Simulation summary

## monoclinic HgZn2Au2Y2 (C2/m, No. 12)
DFT-r2SCAN results
electronic density of states near the Fermi level (within about 0.4 eV): 0.494 states/eV per atom
mixing energy relative to Y2Au2Zn3 and Y2Au2Hg3 in the C2/m structure: -17.19 meV per atom